DFT results

formula; symmetry; system; functional; defect formation energy with E_F halfway between the VBM and CBM [eV]
CuGa2AsTe2; No. 119; F(Te), in the growth that favours it most; r²SCAN+rVV10 with HSE06 band edges; 2.25